{"formula": "bond-breaking attack by aqueous F⁻, with NH4⁺ present, on the Si–C bond of the low-k SiOCH model cluster Si(OH)3–CH3", "case": "3 extra explicit H2O, [preassociated etchant] = 1 M, associative mechanism", "xc": "ωB97M-V/SMD//B3LYP-D4", "remark": "this method missed its lab check; the change with temperature is unreliable", "overall free-energy barrier ΔG‡ (80 °C, largest climb from the reactants or any earlier minimum) [kJ mol⁻¹]": 175.0, "per-bond log10 TST rate (rate in s⁻¹) for 1 M preassociated etchant at T = 80 °C": -13.0}
{"formula": "aqueous silicon–hydrogen bond oxidation in the Si(SiH3)2F–H cluster model of Si with H2O2 as the oxidizer", "case": "3 additional explicit water molecules, 1 M etchant, stepwise oxidation", "xc": "ωB97M-V/SMD//B3LYP-D4", "remark": "this method missed its lab check; the change with temperature is unreliable", "overall free-energy barrier ΔG‡ (80 °C, largest climb from the reactants or any earlier minimum) [kJ mol⁻¹]": 115.0, "log10 of the Eyring rate constant per bond (s⁻¹) at 80 °C and 1 M etchant": -4.1}
{"formula": "Si–N bond cleavage by aqueous OH⁻ in the silicon nitride cluster model Si(NH2)(OH)2-N(SiH3)2", "case": "associative pathway, 3 additional explicit waters, etchant concentration 1 mol/L", "xc": "ωB97M-V/SMD//B3LYP-D4", "remark": "this method missed its lab check; the change with temperature is unreliable; ωB97M-V's Si-N barriers are far below those from measured etch rates", "overall free-energy barrier ΔG‡ (80 °C, largest climb from the reactants or any earlier minimum) [kJ mol⁻¹]": 57.1, "log10 of the Eyring rate constant per bond (s⁻¹) at 80 °C and 1 M etchant": 4.4}
{"formula": "Si-H cleavage reaction between the HF2⁻ anion and the native oxide layer on Si in aqueous media (cluster model: Si(OSiH3)2(SiH3)-H)", "case": "associative pathway, 3 additional explicit waters, etchant concentration 1 mol/L", "xc": "ωB97M-V/SMD//B3LYP-D4", "remark": "this method missed its lab check; the change with temperature is unreliable; a lower path may exist", "overall free-energy barrier ΔG‡ (80 °C, largest climb from the reactants or any earlier minimum) [kJ mol⁻¹]": 104.1, "log10 of the Eyring rate constant per bond (s⁻¹) at 80 °C and 1 M etchant": -2.5}
{"formula": "Si-N bond-breaking reaction in wet etching of silicon nitride by aqueous H3PO4 plus H3O⁺ (cluster model Si(NH2)2F-NHSiH3)", "case": "3 extra explicit H2O, [preassociated etchant] = 1 M, associative mechanism", "xc": "ωB97M-V/SMD//B3LYP-D4", "remark": "this method missed its lab check; the change with temperature is unreliable; probably overstates the barrier, as another protonated group would leave first; ωB97M-V's Si-N barriers are far below those from measured etch rates", "overall free-energy barrier ΔG‡ (80 °C, largest climb from the reactants or any earlier minimum) [kJ mol⁻¹]": 45.4, "per-bond log10 TST rate (rate in s⁻¹) for 1 M preassociated etchant at T = 80 °C": 6.2, "overall free-energy barrier ΔG‡ (160 °C, largest climb from the reactants or any earlier minimum) [kJ mol⁻¹]": 45.0, "per-bond log10 TST rate (rate in s⁻¹) for 1 M preassociated etchant at T = 160 °C": 7.5}
{"formula": "aqueous cleavage of the B-O bond of [B(OH)F2-OSiH3]⁻ (a cluster model of borosilicate glass) by H3PO4", "case": "microsolvated by 3 additional H2O, c(etchant) = 1 mol/L, dissociative path", "xc": "ωB97M-V/SMD//B3LYP-D4", "remark": "this method missed its lab check; the change with temperature is unreliable; rough, as its top isn't a saddle", "overall free-energy barrier ΔG‡ (80 °C, largest climb from the reactants or any earlier minimum) [kJ mol⁻¹]": 70.8, "log10 of the Eyring rate constant per bond (s⁻¹) at 80 °C and 1 M etchant": 2.4, "overall free-energy barrier ΔG‡ (160 °C, largest climb from the reactants or any earlier minimum) [kJ mol⁻¹]": 85.8, "log10 of the Eyring rate constant per bond (s⁻¹) at 160 °C and 1 M etchant": 2.6}
{"formula": "H2F3⁻-induced splitting of GeH2(SiH3)-SiH3 (SiGe model cluster) at its Ge–Si bond under aqueous conditions", "case": "microsolvated by 3 additional H2O, c(etchant) = 1 mol/L, direct path without an adduct", "xc": "ωB97M-V/SMD//B3LYP-D4", "remark": "this method missed its lab check; the change with temperature is unreliable; ωB97M-V's barriers for Ge and SiGe are far above those from measured etch rates", "overall free-energy barrier ΔG‡ (80 °C, largest climb from the reactants or any earlier minimum) [kJ mol⁻¹]": 178.7, "log10 of the Eyring rate constant per bond (s⁻¹) at 80 °C and 1 M etchant": -13.6}
{"formula": "the aqueous cleavage of the Ge-H bond of Ge(GeH3)2F-H (a cluster model of germanium) by HF", "case": "3 further explicit waters, etchant at 1 mol/L, associative path", "xc": "ωB97M-V/SMD//B3LYP-D4", "remark": "this method missed its lab check; the change with temperature is unreliable; ωB97M-V's barriers for Ge and SiGe are far above those from measured etch rates", "overall free-energy barrier ΔG‡ (80 °C, largest climb from the reactants or any earlier minimum) [kJ mol⁻¹]": 131.4, "log10 of the Eyring rate constant per bond (s⁻¹) at 80 °C and 1 M etchant": -6.6}
{"formula": "the aqueous cleavage of the Ge-H bond of Ge(GeH3)3-H (a cluster model of germanium) by water", "case": "3 further explicit waters, in pure water, direct path with no adduct", "xc": "ωB97M-V/SMD//B3LYP-D4", "remark": "this method missed its lab check; the change with temperature is unreliable; ωB97M-V's barriers for Ge and SiGe are far above those from measured etch rates", "overall free-energy barrier ΔG‡ (80 °C, largest climb from the reactants or any earlier minimum) [kJ mol⁻¹]": 207.1, "log10 of the reaction rate per bond in 1/s from the Eyring equation for pure water at 80 °C": -17.8, "overall free-energy barrier ΔG‡ (160 °C, largest climb from the reactants or any earlier minimum) [kJ mol⁻¹]": 221.1, "log10 of the reaction rate per bond in 1/s from the Eyring equation for pure water at 160 °C": -13.7}
{"formula": "Ge(GeH3)3-H + HO2⁻ reaction (aqueous Ge–H oxidation, Ge cluster model)", "case": "etchant conc. 1 M, single-step oxidation, 3 added explicit H₂O", "xc": "ωB97M-V/SMD//B3LYP-D4", "remark": "this method missed its lab check; the change with temperature is unreliable; probably too high, as this functional overestimates saddles with a long O-O bond; ωB97M-V's barriers for Ge and SiGe are far above those from measured etch rates", "overall free-energy barrier ΔG‡ (80 °C, largest climb from the reactants or any earlier minimum) [kJ mol⁻¹]": 136.8, "log10 of the Eyring rate constant per bond (s⁻¹) at 80 °C and 1 M etchant": -7.4}
{"formula": "oxidation by aqueous H2O2 of the Si–Si bond in silicon modeled as a SiH2(OH)–Si(SiH3)3 cluster", "case": "3 additional explicit water molecules, 1 M etchant, stepwise oxidation", "xc": "ωB97M-V/SMD//B3LYP-D4", "remark": "this method missed its lab check; the change with temperature is unreliable", "overall free-energy barrier ΔG‡ (80 °C, largest climb from the reactants or any earlier minimum) [kJ mol⁻¹]": 97.0, "log10 of the Eyring rate constant per bond (s⁻¹) at 80 °C and 1 M etchant": -1.5}
{"formula": "OH⁻-induced splitting of Si(OH)2F-OSi(OH)3 (SiO2 model cluster) at its Si–O bond under aqueous conditions", "case": "associative pathway, 4 additional explicit waters, etchant concentration 1 mol/L", "xc": "ωB97M-V/SMD//B3LYP-D4", "remark": "this method missed its lab check; the change with temperature is unreliable", "overall free-energy barrier ΔG‡ (80 °C, largest climb from the reactants or any earlier minimum) [kJ mol⁻¹]": 36.4, "log10 of the Eyring rate constant per bond (s⁻¹) at 80 °C and 1 M etchant": 7.5}
{"formula": "reaction of H3PO4 with SiF3–OSi(OH)2F (model compound for SiO2) that cleaves the Si–O linkage in aqueous solution", "case": "associative pathway, 3 additional explicit waters, etchant concentration 1 mol/L", "xc": "ωB97M-V/SMD//B3LYP-D4", "remark": "this method missed its lab check; the change with temperature is unreliable", "overall free-energy barrier ΔG‡ (80 °C, largest climb from the reactants or any earlier minimum) [kJ mol⁻¹]": 49.7, "log10 of the Eyring rate constant per bond (s⁻¹) at 80 °C and 1 M etchant": 5.5, "overall free-energy barrier ΔG‡ (160 °C, largest climb from the reactants or any earlier minimum) [kJ mol⁻¹]": 68.8, "log10 of the Eyring rate constant per bond (s⁻¹) at 160 °C and 1 M etchant": 4.7}
{"formula": "aqueous cleavage of the Hf-N bond of Hf(NH2)3-NHHf(NH2)3 (a cluster model of a nitrogen-rich nitride of Hf) by H3PO4", "case": "with 3 extra explicit water molecules and 1 M etchant, route where the new group first attaches to the metal", "xc": "ωB97M-V/SMD//B3LYP-D4", "remark": "this method missed its lab check; the change with temperature is unreliable; another path, with a much lower barrier, may be taken instead; the metal has fewer neighbors than in many solids, so may react far more easily than its film; the metal may hold too few waters; ωB97M-V's barriers on metals are below measured ones; forms with a further bridge, which can be much lower, were left out", "overall free-energy barrier ΔG‡ (80 °C, largest climb from the reactants or any earlier minimum) [kJ mol⁻¹]": 76.9, "log10 of the Eyring rate constant per bond (s⁻¹) at 80 °C and 1 M etchant": 1.5, "overall free-energy barrier ΔG‡ (160 °C, largest climb from the reactants or any earlier minimum) [kJ mol⁻¹]": 77.0, "log10 of the Eyring rate constant per bond (s⁻¹) at 160 °C and 1 M etchant": 3.7}
{"formula": "aqueous cleavage of the Si-O bond of Si(OSi(OH)3)2(OH)-OSi(OH)3 (a cluster model of SiO2) by F⁻", "case": "associative pathway, 3 additional explicit waters, etchant concentration 1 mol/L", "xc": "ωB97M-V/SMD//B3LYP-D4", "remark": "this method missed its lab check; the change with temperature is unreliable", "overall free-energy barrier ΔG‡ (80 °C, largest climb from the reactants or any earlier minimum) [kJ mol⁻¹]": 66.5, "log10 of the Eyring rate constant per bond (s⁻¹) at 80 °C and 1 M etchant": 3.0}
{"formula": "aqueous-phase hydrolysis of the Si-O linkage by H3O⁺ in the Si(OH)3-OSi(OH)3 cluster representing SiO2", "case": "1 further explicit water, etchant at 1 mol/L, associative path", "xc": "ωB97M-V/SMD//B3LYP-D4", "remark": "this method missed its lab check; the change with temperature is unreliable; with so few waters the separated reactants lie too high, so the etchant seems too reactive", "overall free-energy barrier ΔG‡ (80 °C, largest climb from the reactants or any earlier minimum) [kJ mol⁻¹]": 91.7, "log10 of the Eyring rate constant per bond (s⁻¹) at 80 °C and 1 M etchant": -0.7, "overall free-energy barrier ΔG‡ (160 °C, largest climb from the reactants or any earlier minimum) [kJ mol⁻¹]": 104.3, "log10 of the Eyring rate constant per bond (s⁻¹) at 160 °C and 1 M etchant": 0.4}
{"formula": "the aqueous cleavage of the Si-N bond of Si(NH2)2F-NHSiH3 (a cluster model of silicon nitride) by water (helped by NH4⁺)", "case": "3 further explicit waters, etchant at 1 mol/L, associative path", "xc": "ωB97M-V/SMD//B3LYP-D4", "remark": "this method missed its lab check; the change with temperature is unreliable; ωB97M-V's Si-N barriers are far below those from measured etch rates", "overall free-energy barrier ΔG‡ (80 °C, largest climb from the reactants or any earlier minimum) [kJ mol⁻¹]": 58.0, "log10 of the Eyring rate constant per bond (s⁻¹) at 80 °C and 1 M etchant": 4.3}
{"formula": "aqueous oxidation of the Si-C bond of SiF3-CH3 (a cluster model of a low-k organosilicate) by HO2⁻", "case": "3 additional explicit water molecules, 1 M etchant, stepwise oxidation", "xc": "ωB97M-V/SMD//B3LYP-D4", "remark": "this method missed its lab check; the change with temperature is unreliable; B3LYP-D4 and ωB97M-V disagree, so the saddle may be misplaced; probably too high, as this functional overestimates saddles with a long O-O bond", "effective activation Gibbs energy at 80 °C (maximum rise above the lowest preceding minimum, reactants and off-path minima included) [kJ mol⁻¹]": 133.2, "log10 of the Eyring rate constant per bond (s⁻¹) at 80 °C and 1 M etchant": -6.8}
{"formula": "oxidation of the Ge–Ge bond in the germanium cluster model Ge(GeH3)F2–GeH3 by peracetic acid in aqueous solution", "case": "3 additional explicit water molecules, 1 M etchant, stepwise oxidation", "xc": "ωB97M-V/SMD//B3LYP-D4", "remark": "this method missed its lab check; the change with temperature is unreliable; ωB97M-V's barriers for Ge and SiGe are far above those from measured etch rates", "overall free-energy barrier ΔG‡ (80 °C, largest climb from the reactants or any earlier minimum) [kJ mol⁻¹]": 123.2, "log10 of the Eyring rate constant per bond (s⁻¹) at 80 °C and 1 M etchant": -5.4}
{"formula": "aqueous cleavage of the Si-O bond of Si(OCH3)2(CH=CH2)-OCH3 by OH⁻", "case": "associative pathway, 3 additional explicit waters, etchant concentration 1 mol/L", "xc": "ωB97M-V/SMD//B3LYP-D4", "remark": "this method missed its lab check; the change with temperature is unreliable", "overall free-energy barrier ΔG‡ (80 °C, largest climb from the reactants or any earlier minimum) [kJ mol⁻¹]": 80.4, "log10 of the Eyring rate constant per bond (s⁻¹) at 80 °C and 1 M etchant": 1.0}
{"formula": "aqueous-phase rupture of the Si–O linkage in Si(OSiH3)2F-OSiH3, a cluster mimicking SiO2, by OH⁻ in the presence of N(CH3)4⁺", "case": "3 extra explicit H2O, [preassociated etchant] = 1 M, associative mechanism", "xc": "ωB97M-V/SMD//B3LYP-D4", "remark": "this method missed its lab check; the change with temperature is unreliable", "overall free-energy barrier ΔG‡ (80 °C, largest climb from the reactants or any earlier minimum) [kJ mol⁻¹]": 53.4, "per-bond log10 TST rate (rate in s⁻¹) for 1 M preassociated etchant at T = 80 °C": 5.0}
{"formula": "NH3-aided aqueous reaction of water with the TiO2 model cluster Ti(OH)3-OTi(OH)3 that breaks the Ti–O bond", "case": "3 additional explicit water molecules, 1 M etchant, hydrolysis", "xc": "ωB97M-V/SMD//B3LYP-D4", "remark": "this method missed its lab check; the change with temperature is unreliable; the metal has fewer neighbors than in many solids, so may react far more easily than its film; the metal may hold too few waters; ωB97M-V's barriers on metals are below measured ones; forms with a further bridge, which can be much lower, were left out", "overall free-energy barrier ΔG‡ (80 °C, largest climb from the reactants or any earlier minimum) [kJ mol⁻¹]": 47.8, "log10 of the Eyring rate constant per bond (s⁻¹) at 80 °C and 1 M etchant": 5.8}
{"formula": "aqueous-phase Si–O bond scission in the SiO2 cluster model Si(OSiH3)3-OH by HO2⁻ without O–O cleavage in the anion", "case": "associative pathway, 3 additional explicit waters, etchant concentration 1 mol/L", "xc": "ωB97M-V/SMD//B3LYP-D4", "remark": "this method missed its lab check; the change with temperature is unreliable", "overall free-energy barrier ΔG‡ (80 °C, largest climb from the reactants or any earlier minimum) [kJ mol⁻¹]": 75.9, "log10 of the Eyring rate constant per bond (s⁻¹) at 80 °C and 1 M etchant": 1.6}
{"formula": "HF2⁻-induced splitting of SiH(SiH3)2-GeH3 (SiGe model cluster) at its Si–Ge bond under aqueous conditions", "case": "associative pathway, 3 additional explicit waters, etchant concentration 1 mol/L", "xc": "ωB97M-V/SMD//B3LYP-D4", "remark": "this method missed its lab check; the change with temperature is unreliable; a lower path may exist; ωB97M-V's barriers for Ge and SiGe are far above those from measured etch rates", "overall free-energy barrier ΔG‡ (80 °C, largest climb from the reactants or any earlier minimum) [kJ mol⁻¹]": 121.3, "log10 of the Eyring rate constant per bond (s⁻¹) at 80 °C and 1 M etchant": -5.1}
{"formula": "water-induced splitting of the Si–N linkage of SiF3-NH2 (a molecular model of silicon nitride) in aqueous media", "case": "neat H₂O, associative path, 3 added explicit H₂O", "xc": "ωB97M-V/SMD//B3LYP-D4", "remark": "this method missed its lab check; the change with temperature is unreliable; ωB97M-V's Si-N barriers are far below those from measured etch rates", "effective activation Gibbs energy at 80 °C (maximum rise above the lowest preceding minimum, reactants and off-path minima included) [kJ mol⁻¹]": 34.4, "log10 of the reaction rate per bond in 1/s from the Eyring equation for pure water at 80 °C": 7.8, "effective activation Gibbs energy at 160 °C (maximum rise above the lowest preceding minimum, reactants and off-path minima included) [kJ mol⁻¹]": 41.3, "log10 of the reaction rate per bond in 1/s from the Eyring equation for pure water at 160 °C": 8.0}
{"formula": "reaction in water in which HO2⁻ oxidizes the Ge-H bond of Ge(SiH3)2(OH)-H (a molecular model of SiGe)", "case": "3 additional explicit water molecules, 1 M etchant, stepwise oxidation", "xc": "ωB97M-V/SMD//B3LYP-D4", "remark": "this method missed its lab check; the change with temperature is unreliable; probably too high, as this functional overestimates saddles with a long O-O bond; ωB97M-V's barriers for Ge and SiGe are far above those from measured etch rates", "overall free-energy barrier ΔG‡ (80 °C, largest climb from the reactants or any earlier minimum) [kJ mol⁻¹]": 125.5, "log10 of the Eyring rate constant per bond (s⁻¹) at 80 °C and 1 M etchant": -5.7}
{"formula": "HF2⁻-induced splitting of Hf(OH)3-OHf(OH)3 (HfO2 model cluster) at its Hf–O bond under aqueous conditions", "case": "with 2 extra explicit water molecules and 1 M etchant, route where the new group first attaches to the metal", "xc": "ωB97M-V/SMD//B3LYP-D4", "remark": "this method missed its lab check; the change with temperature is unreliable; the metal has fewer neighbors than in many solids, so may react far more easily than its film; the metal may hold too few waters; ωB97M-V's barriers on metals are below measured ones; forms with a further bridge, which can be much lower, were left out", "overall free-energy barrier ΔG‡ (80 °C, largest climb from the reactants or any earlier minimum) [kJ mol⁻¹]": 63.9, "log10 of the Eyring rate constant per bond (s⁻¹) at 80 °C and 1 M etchant": 3.4}